Computed values

MnNi3Al2 (P-3m1) was studied in DFT-r2SCAN, where its density equals 6.64 g cm⁻³, its energy above the convex hull of competing phases equals 10 meV atom⁻¹, its energy of cohesion equals 4.61 eV/atom and its N(E_F) equals 0.53 per eV per atom. Within DFT-r2SCAN, SrSn3O4 (P-62c) is found to have a density of 5.80 g cm⁻³, an energy above the convex hull of competing phases of 72 meV atom⁻¹ and an energy of cohesion of 4.70 eV/atom. Within DFT-r2SCAN, Ta3Re3SiB2 (P-62m) is found to have a density of 15.90 g cm⁻³, an energy above the convex hull of competing phases of 106 meV atom⁻¹, an energy of cohesion of 7.58 eV/atom and a N(E_F) of 0.13 per eV per atom. In the lab, SrY2O4 (Pnma) shows a density of 5.28 g/cm³ (ceramic, 298 K, bulk density of sintered sample, 98.8% dense). SrY2O4 (Cmcm) was studied in DFT-r2SCAN, where its density equals 5.26 g cm⁻³ and its energy of cohesion equals 6.65 eV/atom. As measured, FeS (phase not stated) has a density of 4.84 g/cm³ (293 K) and a cohesive energy of 792 kJ/mol (heats of formation). Within r2SCAN+rVV10, FeS (I-4m2) is found to have a density of 3.94 g cm⁻³, an energy above the convex hull of competing phases of 51 meV atom⁻¹ and an energy of cohesion of 4.48 eV/atom. Within DFT-r2SCAN, CsCoO2 (Cc) is found to have a density of 5.20 g cm⁻³, an energy above the convex hull of competing phases of 43 meV atom⁻¹ and an energy of cohesion of 4.18 eV/atom. Within DFT-r2SCAN, Y2Co15Ni2 (C2/m) is found to have a density of 8.20 g cm⁻³, an energy above the convex hull of competing phases of 20 meV atom⁻¹, an energy of cohesion of 4.73 eV/atom and a N(E_F) of 0.87 per eV per atom. Within DFT-r2SCAN, Ti5FeSb2 (I4/mcm) is found to have a density of 6.43 g cm⁻³, an energy above the convex hull of competing phases of 27 meV atom⁻¹, an energy of cohesion of 4.59 eV/atom and a N(E_F) of 0.92 per eV per atom. Sc2MnGe2 (P4/mbm) was studied in DFT-PBE, where its density equals 5.41 g cm⁻³, its energy of cohesion equals 4.55 eV/atom and its N(E_F) equals 0.73 per eV per atom. Ge2W5As2Te10 (P3m1) was studied in r2SCAN+rVV10, where its density equals 8.55 g cm⁻³, its energy above the convex hull of competing phases equals 49 meV atom⁻¹ and its energy of cohesion equals 4.33 eV/atom. Within DFT-r2SCAN, ZrReB (Pmma) is found to have a density of 11.61 g cm⁻³, an energy above the convex hull of competing phases of 231 meV atom⁻¹, an energy of cohesion of 6.98 eV/atom and a N(E_F) of 0.55 per eV per atom. Within DFT-r2SCAN, CoPdO4 (Fdd2) is found to have a density of 6.74 g cm⁻³, an energy above the convex hull of competing phases of 40 meV atom⁻¹, an energy of cohesion of 4.10 eV/atom and a N(E_F) of 0.29 per eV per atom. Experiment gives CaCO3 (R-3c) a cohesive energy of 5.9062 eV per atom (298 K, enthalpy of atomisation at 298.15 K). Experiment gives CaCO3 (calcite, R-3c) a density of 2.71 g/cm³ (298 K). CaCO3 (P3221) was studied in DFT-r2SCAN, where its density equals 2.81 g cm⁻³ and its energy of cohesion equals 6.07 eV/atom. RaBiO3 (Pm-3m) was studied in DFT-r2SCAN, where its density equals 9.37 g cm⁻³, its energy above the convex hull of competing phases equals 8 meV atom⁻¹, its energy of cohesion equals 4.39 eV/atom and its N(E_F) equals 0.17 per eV per atom. WTeO5 (Pc) was studied in DFT-r2SCAN, where its density equals 6.45 g cm⁻³ and its energy of cohesion equals 5.15 eV/atom. Within DFT-PBE, NaSnN (P63mc) is found to have a density of 4.78 g cm⁻³, an energy above the convex hull of competing phases of 82 meV atom⁻¹ and an energy of cohesion of 3.25 eV/atom. Within DFT-PBE, LaAuO (R-3m) is found to have a density of 8.97 g cm⁻³, an energy above the convex hull of competing phases of 71 meV atom⁻¹ and an energy of cohesion of 5.62 eV/atom. Within DFT-r2SCAN, Rb2NaGaF6 (Fm-3m) is found to have a density of 4.26 g cm⁻³, an energy above the convex hull of competing phases of -57 meV atom⁻¹ and an energy of cohesion of 4.16 eV/atom. Lu3O4Cl (R-3m) was studied in DFT-r2SCAN, where its density equals 8.64 g cm⁻³, its energy above the convex hull of competing phases equals 58 meV atom⁻¹ and its energy of cohesion equals 6.78 eV/atom. Ba2TaMoO6 (Pmma) was studied in DFT-r2SCAN, where its density equals 7.82 g cm⁻³, its energy above the convex hull of competing phases equals 22 meV atom⁻¹ and its energy of cohesion equals 6.43 eV/atom. Within DFT-PBE, Ta2Nb2B3C (Cmcm) is found to have a density of 10.74 g cm⁻³, an energy above the convex hull of competing phases of 28 meV atom⁻¹, an energy of cohesion of 7.84 eV/atom and a N(E_F) of 0.38 per eV per atom. Within DFT-PBE, MnPdAs (P-62m) is found to have a density of 8.20 g cm⁻³, an energy above the convex hull of competing phases of 76 meV atom⁻¹, an energy of cohesion of 3.75 eV/atom and a N(E_F) of 0.47 per eV per atom. When NaBH4 (Fm-3m) is measured, the density is 1.07 g/cm³. NaBH4 (P42/nmc) was studied in DFT-r2SCAN, where its density equals 1.17 g cm⁻³, its energy above the convex hull of competing phases equals -84 meV atom⁻¹ and its energy of cohesion equals 3.15 eV/atom. Within DFT-r2SCAN, KMnCrSe2 (I-4m2) is found to have a density of 4.24 g cm⁻³, an energy above the convex hull of competing phases of 32 meV atom⁻¹ and an energy of cohesion of 3.51 eV/atom. Ba2La2Th2O9 (C2/m) was studied in DFT-r2SCAN, where its density equals 6.51 g cm⁻³ and its energy of cohesion equals 6.83 eV/atom. As measured, Ag2Cr2O7 (P-1) has a density of 4.77 g/cm³. Ag2Cr2O7 (P-1) was studied in r2SCAN+U, where its density equals 4.69 g cm⁻³ and its energy above the convex hull of competing phases equals 14 meV atom⁻¹. Y2SnTe3 (P-4m2) was studied in HSEsol, where its density equals 6.84 g cm⁻³. As measured, TeO3 (α) has a density of 5.07 g/cm³. Within DFT-PBE, TeO3 (Pnna) is found to have a density of 5.32 g cm⁻³, an energy above the convex hull of competing phases of 24 meV atom⁻¹ and an energy of cohesion of 3.70 eV/atom. delafossite CuCoO2 (R-3m) was studied in DFT-r2SCAN, where its density equals 6.56 g cm⁻³, its energy above the convex hull of competing phases equals -60 meV atom⁻¹ and its energy of cohesion equals 4.69 eV/atom. Within r2SCAN+rVV10, Ba5H8Cl2 (R3m) is found to have a density of 4.13 g cm⁻³, an energy above the convex hull of competing phases of 44 meV atom⁻¹ and an energy of cohesion of 3.29 eV/atom. Within DFT-r2SCAN, Li2ZnSiO4 (Cmc21) is found to have a density of 3.52 g cm⁻³, an energy above the convex hull of competing phases of 14 meV atom⁻¹ and an energy of cohesion of 5.07 eV/atom. Within DFT-r2SCAN, Rb2Fe2O3Se (R32) is found to have a density of 4.00 g cm⁻³, an energy above the convex hull of competing phases of 7 meV atom⁻¹ and an energy of cohesion of 4.30 eV/atom.